Calculations on ZnV3 (P4/mmm) with DFT (LDA) yield an E_f of -0.01 eV atom⁻¹.
With r²SCAN+rVV10, we obtain for ordered BaZn2CdAl0.5Ga0.5 (Amm2) an E_f of -0.27 eV atom⁻¹.